* ordered BaMgAgAl0.5Ga0.5 (Pm, monoclinic): mBEEF (remark: doubtful: it includes the strain energy of another functional's geometry) excess enthalpy over a mechanical mixture of R3m BaMgAgGa and R3m BaMgAgAl 0.446 meV/atom